transition-state theory on optB88-vdW//r2SCAN+rVV10 predicts that tricarbonyl(2,3-dimethylbutadiene)ruthenium adsorbed on hydroxylated monoclinic HfO2(-111), with 2.3 terminal OH and 2.3 bridging OH per nm² (1.31 nm² cell, gas at 10 Pa) (remark: not checked against measurements) has a log10 θeq of the intact molecule at 250 °C, neglecting reactions of -5.4.
optB88-vdW//r2SCAN+rVV10 gives the reaction Ru(tmm)(CO)3 → Ru(tmm)(CO)2* + CO* (Ru(tmm)(CO)3 = tricarbonyl(trimethylenemethane)ruthenium) at a full inhibitor layer of aniline (bound by aniline → C6H6N* + ½ H2; 3.7 per nm²) on Cu (110), bare (1.08 nm² cell) (remark: not checked against measurements; from a constrained structure, not a true saddle) an energy of the transition state with respect to the separated reactants of 0.56 eV, an energy barrier with respect to the adsorbed state of 1.32 eV and an inhibitor-induced shift in transition-state energy (inhibited minus uninhibited surface, each at its best site) of 1.79 eV.
optB88-vdW//r2SCAN+rVV10 gives the reaction [C6H6N]* + HfCl4 → Cl* + [C6H6N]HfCl3* at a full inhibitor layer of aniline (bound by aniline → C6H6N* + ½ H2; 2.7 per nm²) on W (110), bare (1.48 nm² cell) (remark: not checked against measurements) an energy of the adsorbed products relative to the separated reactants of -1.03 eV.
transition-state theory on r2SCAN+rVV10 predicts that HfCl4 adsorbed on a full inhibitor layer of 1,3-diisopropylimidazol-2-ylidene (bound by IiPr → C9H15N2* + ½ H2; 1.9 per nm²) on Ru (0001), bare (1.57 nm² cell) (remark: not checked against measurements; with estimated vibrations) has an Arrhenius activation energy of molecular desorption at 250 °C of 0.38 eV, a log10 of the pre-exponential for desorption of the adsorbed molecule without reaction, in s⁻¹, at 250 °C of 16.5, a log10 of the molecular desorption rate constant in s⁻¹ at 150 °C of 11.9 and a log10 of the molecular desorption rate constant in s⁻¹ at 250 °C of 12.8.
HSE06-D3(BJ)//r2SCAN+rVV10 predicts that tricarbonyl(trimethylenemethane)ruthenium adsorbed on a full inhibitor layer of (dimethylamino)dimethyl(3,3,3-trifluoropropyl)silane (bound by SiMe2(C2H4CF3)(NMe2) + H* → SiC5H10F3* + C2H7N; 2.1 per nm²) on amorphous SiO2 film surface with an areal OH density of 4.1/nm² (1.45 nm² cell) (remark: not checked against measurements; one patch of a glass that a learned potential made; the slab has a lower form) has a molecular E_ads, negative for exothermic adsorption of -0.57 eV.
optB88-vdW//r2SCAN+rVV10 predicts that the reaction LaCp3 → La(C5H5)2* + C5H5* (LaCp3 = tris(cyclopentadienyl)lanthanum) at a full inhibitor layer of aniline (bound by aniline → C6H6N* + ½ H2; 4.5 per nm²) on clean TiN(100) surface (1.78 nm² cell) (remark: not checked against measurements; a surface atom is drawn up, over an unknown barrier; from a constrained structure, not a true saddle) has an energy of the transition state with respect to the separated reactants of 6.98 eV and an inhibitor-induced shift in transition-state energy (inhibited minus uninhibited surface, each at its best site) of 7.81 eV.
transition-state theory on optB88-vdW//r2SCAN+rVV10 gives the reaction O-H* + Ru(EtCp)(dmpd) → O-Ru(dmpd)* + EtCpH (Ru(EtCp)(dmpd) = (2,4-dimethylpentadienyl)(ethylcyclopentadienyl)ruthenium) on amorphous Ta2O5 film surface with an areal OH density of 4.7/nm² (1.27 nm² cell, gas at 10 Pa) (remark: r2SCAN+rVV10 missed its lab check on sticking probabilities; one patch of a glass that a learned potential made; the product can fall back, so it assumes a further step that takes 1 s; the saddle may be that of another motion; the slab has a lower form) a base-10 logarithm of the per-site net rate in s⁻¹ at 150 °C, assuming no competing reactions of -7.3, a base-10 logarithm of the per-site net rate in s⁻¹ at 250 °C, assuming no competing reactions of -6.4, a base-10 logarithm of the per-site net rate in s⁻¹ at 350 °C, assuming no competing reactions of -5.3 and a base-10 logarithm of the per-site net rate in s⁻¹ at 450 °C, assuming no competing reactions of -4.1.
transition-state theory on r2SCAN+rVV10 predicts that the reaction O-H* + HfCl4 → O-HfCl3* + HCl at a full inhibitor layer of bis(dimethylamino)dimethylsilane (bound by SiMe2(NMe2)2 + H* → SiC4H12N* + C2H7N; 1.8 per nm²) on amorphous Al2O3 with 7.2 OH per nm² (1.11 nm² cell, gas at 10 Pa) (remark: not checked against measurements; a lower path may exist; from a constrained structure, not a true saddle; one patch of a glass that a learned potential made; the slab has a lower form; the top may be a constrained point on the way into the layer; with estimated vibrations) has a log10 A (s⁻¹), reaction from the adsorbed state, 250 °C of 12.6 and a lg(k/s⁻¹) for the reaction starting from the adsorbed state, 250 °C of 1.0.
transition-state theory on optB88-vdW//r2SCAN+rVV10 (no better than guessing on published processes) gives the initial uptake of GeCl4 with no inhibitor on H-terminated Si(110), one H per uppermost Si atom, vs. non-crystalline SiO2 with 4.1 OH per nm² (precursor at 10 Pa) (remark: r2SCAN+rVV10 missed its lab check on sticking probabilities; first steps on ideal surfaces, not a film's selectivity; one patch of a glass that a learned potential made; the limits are for a further step that takes 1 s or no time; the reference surface relaxed to a lower form; the slab has a lower form; this approach missed its lab check on selectivity; uptake on SiO2 may be too high) a lower limit of log10 of the uptake rate on H-terminated Si(110) over that on SiO2 at 400 °C of -10.5, a lower limit of log10 of the uptake rate on H-terminated Si(110) over that on SiO2 at 500 °C of -9.1, a lower limit of log10 of the uptake rate on H-terminated Si(110) over that on SiO2 at 600 °C of -7.9, a maximum estimated log10 of the H-terminated Si(110) to SiO2 uptake-rate ratio at 400 °C of -6.3, a maximum estimated log10 of the H-terminated Si(110) to SiO2 uptake-rate ratio at 500 °C of -5.4 and a maximum estimated log10 of the H-terminated Si(110) to SiO2 uptake-rate ratio at 600 °C of -4.7.
transition-state theory on optB88-vdW//r2SCAN+rVV10 predicts that the reaction RuEt(CO)2* + H2 → RuH(CO)2* + C2H6 on Cu2O(100) with 5.6 bridging OH per nm² (a model of copper's native oxide), carrying the product of O-H* + RuCpEt(CO)2 → O-RuEt(CO)2* + CpH (1.43 nm² cell, gas at 10 Pa) (remark: not checked against measurements; a higher saddle may lie on the way; the path was followed in a higher electronic state; the precursor's own reaction is doubtful) has a kB T² d ln k/dT for the reaction from the adsorbed state at 250 °C of 1.18 eV, a lg(k/s⁻¹) for the reaction starting from the adsorbed state, 250 °C of -1.1 and a log10 of the reactive sticking coefficient at 250 °C of -13.9.
transition-state theory on rev-vdW-DF2//r2SCAN+rVV10 predicts that bis(acetylacetonato)dicarbonylruthenium adsorbed on wurtzite CoO(0001) with 5.7 bridging OH per nm² (a model of native cobalt oxide) (1.40 nm² cell) (remark: not checked against measurements; a lower, reacted state exists; this method nearly closes the oxide's gap) has an Arrhenius activation energy of molecular desorption at 250 °C of 0.67 eV, a log10 of the molecular desorption rate constant in s⁻¹ at 150 °C of 10.8 and a log10 of the molecular desorption rate constant in s⁻¹ at 250 °C of 12.4.
transition-state theory on optB88-vdW//r2SCAN+rVV10 gives H2O adsorbed on a full inhibitor layer of pyridine (bound by pyridine → C5H4N* + ½ H2; 4.2 per nm²) on bare Pt(111) (1.67 nm² cell) (remark: r2SCAN+rVV10 missed its lab check on layers' densities and losses) an Arrhenius activation energy of molecular desorption at 250 °C of 0.18 eV, a log10 of the molecular desorption rate constant in s⁻¹ at 150 °C of 12.4, a log10 of the molecular desorption rate constant in s⁻¹ at 250 °C of 12.8 and a log10 of the molecular desorption rate constant in s⁻¹ at 350 °C of 13.1.
transition-state theory on r2SCAN+rVV10 predicts that HfCl4 adsorbed on a full inhibitor layer of aniline (bound by aniline → aniline*; 1.3 per nm²), less one molecule per cell, on bare Ir(111) (1.59 nm² cell) (remark: not checked against measurements; a better pose may have been missed; with estimated vibrations) has an Arrhenius activation energy of molecular desorption at 250 °C of 2.41 eV, a log10 of the pre-exponential for desorption of the adsorbed molecule without reaction, in s⁻¹, at 250 °C of 17.3, a log10 of the molecular desorption rate constant in s⁻¹ at 150 °C of -11.4, a log10 of the molecular desorption rate constant in s⁻¹ at 250 °C of -5.9 and a log10 of the molecular desorption rate constant in s⁻¹ at 350 °C of -2.2.
rev-vdW-DF2//r2SCAN+rVV10 gives tricarbonyl(cycloheptatriene)molybdenum adsorbed on clean c-TaN(100), distorted (1.54 nm² cell) (remark: not checked against measurements; a structure isn't fully relaxed; its electronic state is in doubt; the adsorbed molecule has a nearly broken bond; the ideal slab's distortion is peculiar to this cell) a molecular E_ads, negative for exothermic adsorption of -3.23 eV.
transition-state theory on optB88-vdW//r2SCAN+rVV10 gives the reaction Ru(chd)(CO)2* + H2 → Ru(chd)(CO)2(H2) (which leaves the surface) on hydroxylated monoclinic ZrO2(-111), with 4.5 bridging OH per nm², carrying the product of Ru(chd)(CO)3 → Ru(chd)(CO)2* + CO (1.33 nm² cell, gas at 10 Pa) (remark: not checked against measurements) a base-10 logarithm of the per-site net rate in s⁻¹ at 150 °C, assuming no competing reactions of -4.1, a base-10 logarithm of the per-site net rate in s⁻¹ at 250 °C, assuming no competing reactions of -2.4, a base-10 logarithm of the per-site net rate in s⁻¹ at 350 °C, assuming no competing reactions of -1.3 and a base-10 logarithm of the per-site net rate in s⁻¹ at 450 °C, assuming no competing reactions of -0.5.
r2SCAN+rVV10 predicts that tetrakis(dimethylamido)hafnium adsorbed on a full inhibitor layer of 1,2-ethanedithiol (bound by ethanedithiol + NH2* → C2H5S2* + NH3; 3.4 per nm²), less one molecule per cell, on non-crystalline Si3N4 with 4.3 surface NH2 and 4.3 surface NH per square nanometer (1.16 nm² cell) (remark: not checked against measurements; one patch of a glass that a learned potential made; the reference layer relaxed to a lower form; the slab has a lower form) has a molecular E_ads, negative for exothermic adsorption of -0.97 eV.